Formula & Space group & System & Method & Result \\
\hline
MnCr2S4 & C2/m & at 300 K & r2SCAN & κ_L 5.8 W/m·K; lattice thermal conductivity κ_pure of isotopically pure material 5.9 W/m·K; lattice thermal conductivity of a polycrystal with 100 nm grains 4.2 W/m·K; phononic thermal diffusivity 2.8 mm²/s; constant-volume heat capacity 2.12 MJ/(m³ K); heat-capacity-weighted anharmonic linewidth (% of frequency) 1.6 \\
Ba3(BO3)(PO4) & P63mc & conduction electrons & HSE06 + SOC & Seebeck coefficient S at T = 900 K and doping concentration 1e+18 cm⁻³ -579 μV/K; Seebeck coefficient S at T = 900 K and doping concentration 1e+19 cm⁻³ -381 μV/K; Seebeck coefficient S at T = 900 K and doping concentration 1e+20 cm⁻³ -191 μV/K; Seebeck coefficient S at T = 900 K and doping concentration 1e+21 cm⁻³ -49 μV/K \\